DFT results

[SevenNet-0 (machine-learned potential)] Y3Zn2Ga (P-3m1), +2.4% biaxial strain in the (0001) plane: E_strained − E_unstrained = 7.016 meV/atom, average in-plane stress (tensile positive) = 2.009 GPa
[DFT (r2SCAN)] rock-salt zinc oxide, +1.5% uniaxial strain along [001]: E_strained − E_unstrained = 0.916 meV/atom, σ (uniaxial, tension positive) = 1.990 GPa
[GFN1-xTB (tight binding)] BAl6P2As5 (Imm2), +1% biaxial strain in the (001) plane: E_strained − E_unstrained = 1.268 meV/atom, average in-plane stress (tensile positive) = 0.998 GPa
[DFT (r2SCAN)] stannite Cu2CdSnS4 (I-42m), +1% uniaxial strain along [110], other dimensions held: E_strained − E_unstrained = 0.643 meV/atom, σ (uniaxial, tension positive) = 1.156 GPa
[rVV10] indium monoselenide (C2/m), -1% uniaxial strain along [100] (remark: doubtful: it relaxed to a cell whose proportions differ from the given one's by over 8%): E_strained − E_unstrained = 0.526 meV/atom, σ (uniaxial, tension positive) = -0.606 GPa
[rigid-ion Morse (force field)] karrooite (magnesium dititanate), +0.8% biaxial strain in the (010) plane: E_strained − E_unstrained = 1.541 meV/atom, average in-plane stress (tensile positive) = 2.630 GPa
[PET-MAD-S 1.6 (machine-learned potential)] MgZn3O4 (Pmc21), +4.5% shear strain between [010] and [001]: E_strained − E_unstrained = 2.963 meV/atom, stress in shear = 1.814 GPa
[DFT (PBEsol)] CaMgCo4 (F-43m), +1.5% uniaxial strain along [001]: E_strained − E_unstrained = 0.918 meV/atom, σ (uniaxial, tension positive) = 1.462 GPa
[PET-MAD-S 1.6 (machine-learned potential)] Sr4SeTe3 (Cmmm), +2.4% uniaxial strain along [100], other dimensions held: E_strained − E_unstrained = 4.117 meV/atom, σ (uniaxial, tension positive) = 1.506 GPa
[SevenNet-0 (machine-learned potential)] Y4Co2Sn5 (C2/m), +1% biaxial strain in the (010) plane: E_strained − E_unstrained = 1.137 meV/atom, average in-plane stress (tensile positive) = 0.758 GPa
[SevenNet-l3i5 (machine-learned potential)] Hf2FeIr3 (Cmmm), +0.75% uniaxial strain along [001]: E_strained − E_unstrained = 0.411 meV/atom, σ (uniaxial, tension positive) = 1.101 GPa
[PET-OMat-S (machine-learned potential)] Mn4Co8ZnIn3 (Pm-3m), +0.5% biaxial strain in the (110) plane: E_strained − E_unstrained = 0.527 meV/atom, average in-plane stress (tensile positive) = 1.324 GPa
[PET-OMAD-S (machine-learned potential)] Zr2Ta3Cr (R-3m), +1.2% uniaxial strain along [1-100]: E_strained − E_unstrained = 0.771 meV/atom, σ (uniaxial, tension positive) = 1.115 GPa
[DFT (PBEsol)] Ca5Pt4 (C2/m), +0.75% biaxial strain in the (001) plane: E_strained − E_unstrained = 0.616 meV/atom, average in-plane stress (tensile positive) = 0.600 GPa
[DFT (PBEsol)] Hf6CN5 (C2/m), -2.4% uniaxial strain along [010], other dimensions held (remark: doubtful): E_strained − E_unstrained = 11.30 meV/atom
[PET-OMAD-S (machine-learned potential)] Pt2Ge2TeSe (P21), +2% uniaxial strain along [010]: E_strained − E_unstrained = 4.276 meV/atom, σ (uniaxial, tension positive) = 3.535 GPa